## Ga2 In6 Se5 Te3 (Pm)
PBE results
remark: doubtful: it includes the strain energy of another functional's geometry
formation energy: -0.4 eV/atom

## GaAlO3 (R3m)
WC results
remark: doubtful: it includes the strain energy of another functional's geometry
formation energy: -2.5 eV/atom

## Sn2Ge3Si3 (Pm)
PET-OMAD-S (machine-learned potential) results
formation energy: 0.1 eV/atom

## C4 Pb3 Sn1 (P3m1)
MACE-MPA-0 (machine-learned potential) results
formation energy: 1.3 eV/atom

## Mo2 S1 Se2 Te1 (P3m1), P3m1 configuration, 4% heteroatomic pairs
SCAN results
remark: doubtful: it includes the strain energy of another functional's geometry
formation energy: -0.6 eV/atom

## Co3 Fe2 O5 (C2/m)
PBE+U results
formation energy: -1.3 eV/atom

## Mo1 N6 W5 (Imm2)
PET-OMAD-S (machine-learned potential) results
formation energy: -0.3 eV/atom

## Ni1 Pt1 Ru2 (P3m1)
SCAN results
remark: doubtful: it includes the strain energy of another functional's geometry
formation energy: 0.0 eV/atom